compound & space group & case & theory & remark & vacuum work function [eV] \\
\hline
gamma-CuTi & - & (001) facet, 11.7 Å film & r2SCAN & - & 4.2 \\
LiIrGa2 & - & (110) film, about 8 Å thick, with Ag for the outermost Li & r²SCAN+rVV10 & - & 4.7 \\
Pd2LaSb2 & P4/nmm & (100) facet, 4.6 Å film & LDA & - & 4.5 \\
TiSe & - & (100) film, about 10 Å thick, with S for the outermost Se & vdW-DF2 & - & 4.7 \\
AlZr2C MAX phase & - & (11-20) facet, 6.5 Å film & LDA & - & 3.2 \\
L12 Pt3Mn & Pm-3m & (111) surface, 9.1 Å film & r2SCAN & - & 5.1 \\
Au3K2 & Immm & (100) facet, 7.3 Å film & PBE & - & 3.2 \\
HgPt3 & Pm-3m & (111) facet, 11.6 Å film & r²SCAN+rVV10 & - & 5.3 \\
Ga4Ti2Y & I4/mmm & (101) facet, 8.3 Å film & optB88-vdW & - & 4.3 \\
ZrSnS2Se2 & P2/m & sheet, 2 layers & LDA & - & 6.3 \\
marcasite-type NiSb2 & - & (010) facet, 9.4 Å film & r2SCAN & - & 4.7 \\
L10 PtNi & - & (101) facet, 4.3 Å film & r2SCAN & doubtful & 5.3 \\